Simulation summary

HfTaCAs (P6_3mc, no. 186) by r2SCAN -> net spin moment 0.00 μ_B/atom
La3YGa4O12 (R3c, no. 161) by r2SCAN -> net spin moment 0.00 μ_B/atom